Computed values

| compound | space group | theory | remark | energy of mixing from Cd4FeOSe4 and Cd4FeOTe4 in the I-4 structure [meV/atom] |
|---|---|---|---|---|
| Cd4FeOTeSe3 | P1 | SCAN+rVV10 | doubtful: it includes the strain energy of another functional's geometry | 4.773 |